Simulation summary

slab model of the orthorhombic Pca21 Hf0.5Zr0.5O2 (101) surface (free-standing, 8 cation layers), polar along c, Hf and Zr ordered in alternate layers, after adsorption of 1 HCl on each face of the 37 Å² cell; r²SCAN+rVV10 (remark: not checked against measurements; it may have no barrier to the lower form; only metastable); average nearest-neighbour bond length in cation plane 7 starting from the polarisation's positive face 2.114 angstrom; average nearest-neighbour bond length in cation plane 8 starting from the polarisation's positive face 2.125 angstrom
InAlP2 (P-4m2) with Cd on 3.12% of the In sites (3.4×10²⁰ cm⁻³), ordered alloy, periodic array of neutral dopants, at the undoped r2SCAN lattice, no spin-orbit coupling; TASK on r²SCAN geometries (remark: not checked against measurements); Fermi level position below the valence band maximum 0.133 eV; ε_c − ε_F 2.662 eV
a-InGaZnO4 surface at a coverage of 6.9 OH/nm², band of the symmetric Zr-O stretch of OH bonded to In and Zr (one mode per cell) at the reacting site after the step O-ZrCl3* + H2O → O-ZrCl2(OH)* + HCl (earlier: ZrCl4 binds at O-H and loses Cl as HCl), 1.2 nm² surface cell; DFT-PBEsol (remark: not checked against measurements; one small patch, and a learned potential made the glass; other bonds also changed, which the equation doesn't show; the product may have lower forms; less sure, as it couples to atoms that were held; rough, from few k-points); absolute IR intensity A per cell (E ∥ surface, both directions summed) 220 km/mol
SiH2I2(ads) → SiHI2(ads) + H(ads) on Mo3Si(110) (Si termination, O precoverage 17.0 nm⁻²), supercell area of 1.35 nm²; rev-vdW-DF2 (remark: this method missed its lab check on clean surfaces' barriers; the layer has a lower arrangement that the search missed; the barrier may be too high, as the path starts above the reactants' lowest state; the saddle has no imaginary mode on a rigid slab; the surface itself rearranges; counts from the reactant's rearranged layer; the top may be too high, as its layer is in a higher form than the reactant's; the search may have missed a lower arrangement of the layer; may include a further rebuilding of the surface; the saddle is mainly another motion than the bond's breaking; it binds differently on the clean surface); transition-state energy relative to that on the clean surface, both referenced to the gas phase 1.83 eV
AlSc (Pm-3m), vacancy-mediated migration of tungsten, replacing aluminum, with an aluminum-site vacancy as its partner; RPBE on r²SCAN geometries (remark: not checked against measurements; the whole cell distorts, so it may depend on the cell's size; an upper bound; activation energies built on it missed their lab check); migration barrier in all three dimensions 2.63 eV; highest transition-state energy among the impurity hops, referenced to the ground-state impurity–vacancy complex 2.51 eV
Ga3AlP4 (P-43m), Sc on Al's site, an ordered alloy, with the pure elements as reservoirs; r²SCAN with HSE06 band edges (remark: not checked against measurements); defect formation energy at mid-gap -0.08 eV; stable charge state q at midgap E_F 0.00 e
hydroxylated rutile SnO2(110), with 4.7 terminal OH and 4.7 bridging OH per nm², ordered monolayer of the silanetriol C18H40O3Si (O-H* + R-Si(OH)3 → O-Si(OH)2R* + H2O, R = octadecyl), 3.11 molecules/nm², 2 per cell; BEEF-vdW on rev-vdW-DF2 geometries (remark: this kind of calculation missed its lab check; sensitive to the slab's thickness; such changes were mostly too negative; the silanes aren't cross-linked); ΔΦ (vacuum level shift, no band bending) 0.33 eV
amorphous In-Ga-Zn-O (In:Ga:Zn = 1:1:2), O vacancy holding one H (charge 0; as H on metal; the missing O was bonded to 2 In and 2 Zn; nearest metals In at 2.0 Å, Zn at 2.1 Å, In at 2.2 Å, Zn at 2.2 Å and Zn at 3.5 Å); HSE06 on r²SCAN geometries (remark: not checked against measurements; a learned potential made the glass; this form is never the stable one in HSE06); In, Ga and H hyperfine-induced ESR width (SD of the full spectrum about its centre) 619.9 mT; second-moment width √M_2 of the full In, Ga and H ESR hyperfine envelope omitting the nucleus with the largest share of M_2 25.7 mT; fractional spin participation ratio in a supercell of approximately 160 atoms 0.027
a-InGaO (In:Ga = 1:5), O atom (bonded to 3 Ga; 2.77 Å from the defect) at interstitial H (charge -1; as H on metal; nearest metals Ga at 1.6 Å, In at 2.3 Å, Ga at 3.0 Å, In at 3.1 Å and Ga at 3.2 Å); DFT-r2SCAN (remark: not checked against measurements; a learned potential made the glass; usually not the lowest form at this charge; without the cell's charged background, about 0.2 eV higher per unit of positive charge; with the core hole its sign may differ); initial-state oxygen 1s core-electron binding energy minus its mean value in the film without defects -0.08 eV; initial-state contribution to the O 1s binding energy shift, referenced to the same atom with no defect present -0.16 eV
m-zirconium(IV) oxide, H_i-Ta_Zr, charge +1, spin 1/2, about C1 symmetry, nucleus: O with 1 H at 1.92 Å, 1 Ta at 2.06 Å and 2 Zr at 2.10 to 2.17 Å, 2.06 Å from the atom with the most spin; DFT-HSE06 (remark: this charge is never the stable one); atomic p spin population ρ_p (PAW sphere) 0.002 electrons
vanadium aluminium carbide (V2AlC) (P6_3/mmc), MAX phase, [2-1-10] shear in the (0001) plane with the other five stress components relaxed; DFT-r2SCAN; small-strain shear modulus 160 GPa
bixbyite diindium trioxide (Ia-3), point defect Mn_In, indium site with C2 site symmetry, charge +1, 3 unpaired electrons, no scattering by free carriers; HSE06 (partly with r²SCAN force constants) + T-matrix and Boltzmann transport (remark: the same calculation in r2SCAN missed its lab check on dopants that give free carriers; the defect's scattering is probably a little low; leaves out scattering by the defect's spin or reorientation); phononic thermal conductivity at 300 K with 1 × 10¹⁷ defects per cubic centimeter 12.8 W/m·K; lattice thermal conductivity at 300 K for a defect concentration of 1 × 10¹⁸ cm⁻³ 12.7 W/m·K; phonon contribution to the thermal conductivity at 300 K with 1 × 10¹⁹ defects per cm³ 12.6 W/m·K; κ_L at 300 K with 1 × 10²⁰ defects/cm³ 11.8 W/m·K; lattice thermal conductivity at 300 K for a defect concentration of 1 × 10²¹ cm⁻³ 8.66 W/m·K
monoclinic HfO2, space group P21/c, doped with scandium (6.25% of cation sites) and containing 1.56% compensating oxygen vacancies, epitaxial constraint: polar phase (111), biaxial strain +2%, orientation of lowest energy for this phase, 1 SQS, Hf30Sc2O63; DFT (LDA) (remark: not checked against measurements); energy difference from the polar Pca2_1 film, E − E_film(Pca2_1) -14.2 meV per formula unit
(100)-oriented Si0.5Ge0.5 with a bare surface (tilted dimers, p(2×2) superstructure), surface Si atom (bonded to 2 Si and Ge, and to F of the adsorbate; 0.5 Å below the adsorbate-free surface's top heavy atom) beside reacted SF6 (split into F3S (on Ge), F (on Ge) and 2 × F (on Si)), coverage 0.82 × 10¹⁴ cm⁻²; HSE06 ΔSCF on r²SCAN+rVV10 geometries (remark: its lab check passed, but had no case like this; one random arrangement of the alloy; other products may be lower); E_B(Si 2p3/2) (adsorbate-free surface E_vac = 0, calibrated to one experimental line) 105.30 eV; Si 2p3/2 core-level shift with respect to the substrate line 1.08 eV
corundum (aluminum(III) oxide), Cu_i-La_Al, most stable configuration of each charge state; DD-r²SCAN (remark: not checked against measurements); min eig(P_ij), elastic dipole tensor, q = +1, E_F − E_VBM = 0 (positive for expansion) 47.3 eV; intermediate principal value of the force dipole tensor (elastic dipole, positive for dilation of the crystal) in the +1 charge state, E_F at the valence band top 49.0 eV; largest elastic dipole eigenvalue at charge +1, Fermi energy at the valence-band maximum (positive if the lattice expands) 49.0 eV
HfC (Fm-3m), Ca on Hf's site, rich limits set by the pure elements or spontaneous vacancies, ignoring other compounds; optB86b-vdW on r²SCAN geometries (remark: not checked against measurements); Ca impurity formation energy in the Hf-rich limit, referenced to bulk Ca 3.61 eV; Ca impurity formation energy in the C-rich limit, referenced to bulk Ca 2.19 eV
gas-phase formation of BBr2N(CH3)2 and HBr from BBr3 and HN(CH3)2 by protonolysis; ωB97X-D3(BJ); internuclear separation of the reacting B–Br bond in the first reactant 1.89 angstrom; first-reactant Mayer bond order for the B–Br bond that undergoes reaction 1.38; Hirshfeld atomic charge on boron in reactant 1 0.09 e; length of the hydrogen–nitrogen bond that reacts in the second reactant 1.01 angstrom; Mayer bond index for the H-N bond that reacts in the second reactant 0.98
gallium monophosphide (GaP) (F-43m), interstitial He atom at a coherent twin interface on the (111) plane, rotational twin, charge state 0; PBEsol on rescaled r²SCAN geometries (VASP) (remark: not checked against measurements); segregation energy at the lowest-energy site in the fault (negative = bound) -0.208 eV
3.12 cat.% La + 3.12 cat.% Sc co-doped tetragonal ZrO2 (P42/nmc) with compensating O vacancies on 1.56% of O sites, zero pressure, one Zr30LaScO63 SQS; r²SCAN+rVV10; ECN of La 7.7; average bond distance of La to its bonded neighbors 2.435 angstrom; ECN of Zr 6.7; average bond distance of Zr to its bonded neighbors 2.154 angstrom; ECN of Sc 6.1; average bond distance of Sc to its bonded neighbors 2.142 angstrom
amorphous Ga-Zn oxide (Ga:Zn = 2:1), O atom (bonded to 1 Ga and 2 Zn; 2.96 Å from the defect) at interstitial H (charge -1; as a hydroxyl; nearest metals Ga at 2.4 Å, Zn at 2.5 Å, Ga at 2.7 Å, Zn at 2.8 Å and Ga at 2.9 Å); HSE06 on r²SCAN geometries (remark: such values missed their lab check; a learned potential made the glass; metals trap two of the electrons; includes a lasting rearrangement of the glass); ¹⁷O C_Q 5.61 MHz
amorphous In-Ga-Zn-O (In:Ga:Zn = 4:1:1), Ga atom (bonded to 4 O; 3.14 Å from the defect) at interstitial H (charge -1; as H on metal; nearest metals Ga at 1.6 Å, Zn at 1.8 Å, In at 2.5 Å, Zn at 2.7 Å and Ga at 3.1 Å); DFT-r2SCAN (remark: not checked against measurements; a learned potential made the glass; usually not the lowest form at this charge; includes a lasting rearrangement of the glass; without the cell's charged background, about 0.2 eV higher per unit of positive charge; with the core hole its sign may differ); initial-state gallium 1s core-electron binding energy minus its mean value in the film without defects 0.09 eV; initial-state contribution to the Ga 1s binding energy shift, referenced to the same atom with no defect present 0.05 eV
gaseous MoCp2Br2, name: dibromobis(cyclopentadienyl)molybdenum; binary-encounter-Bethe (BEB) theory on G0W0 levels//ωB97X-D3(BJ) (remark: not checked against measurements); total electron impact ionisation cross-section at 50 eV 39.1 Å²; total electron impact ionisation cross-section at 70 eV 40.1 Å²; total electron impact ionisation cross-section at 100 eV 38.0 Å²; total electron impact ionisation cross-section at 200 eV 29.2 Å²; total electron impact ionisation cross-section at 500 eV 16.8 Å²; total electron impact ionisation cross-section at 1000 eV 10.1 Å²
three-step thermal Ni ALD (Ni(acac)2 → O3 → H2) on Ni(111), doses: 10 Pa for 2 s then 100 Pa for 10 s then 100 Pa for 10 s, with 5 s purges, acac: acetylacetonate; a mean-field microkinetic model on r²SCAN+rVV10//rev-vdW-DF2 (worse than guessing on published processes) (remark: this model missed its lab check; the model has no sink for the precursor's carbon, so any that stays limits growth; self-limited growth, with solid C favoured); net areal density of Ni atoms added per cycle at 100 °C 0.28 atoms/nm²
4H-SiC(0001) with 1 ML of OH atop the surface Si atoms, band of the bend of OH bonded to Si (mixed with the Si-O stretch of OH bonded to Si; the lower in wavenumber of 2 such; one mode per cell) at the reacting site after the step O-H* + SiMe3(NMe2) → O-SiMe3* + HNMe2, 1.0 nm² surface cell; r²SCAN+rVV10 (remark: an idealized termination; the product may have lower forms); contribution of the assigned motion to the band 61 %